PBEsol+U predicts that VNbLi2F6 (R3, No. 146) (remark: doubtful: it includes the strain energy of another functional's geometry) has an energy relative to the composition-weighted average of LiVF3 and LiNbF3 in their R3c forms of 338.4 meV per atom.